Mo₂Ga₅ (P4/mbm), (100) face, slab thickness = 13.7 Å; PBEsol; work function: 4.57 eV